Computed values

InTi5, (010)-cut slab, ~12 Å thick, outermost Ti replaced by Nb by HSE12 => density of states within about 0.2 eV of the Fermi level 0.835 states/eV per atom
RuIrCuAl [P4mm] by vdW-DF-cx => density of states within about 0.2 eV of the Fermi level 0.865 states/eV per atom, mean Fermi velocity 2.732 10⁵ m/s